Simulation summary

## SrRu2As2 (space group I4/mmm)
PET-MAD-S 1.6 (machine-learned potential) results
volume: 20.0 Å^3/atom